According to PBEsol, orthorhombic Ca2 Ir2 Ni1(100) [Immm] (8.7 Å thin film) has a surface energy of 1.5 J/m². According to PBEsol, Zr10Si7 [P-31m] has a N(E) within ~0.4 eV of EF of 0.613 states/eV per atom. At the r2SCAN level, tetragonal F1 S2 Sn1 Sr1 [P4/nmm] shows a N(E) within ~0.4 eV of EF of 0.167 states/eV per atom. According to HSE06, a neutral P-on-As antisite in Ga4P3As [P2221] (32-atom cell) has a computed width of the largest electronic gap close to EF of 2.142 eV and a computed ε(lowest unoccupied) − ε(highest occupied) of 2.142 eV. In experiments on GaP0.75As0.25 (alloy, F-43m), the band gap is 2.12 eV (300 K, indirect, single-crystal epitaxial film, optical measurement).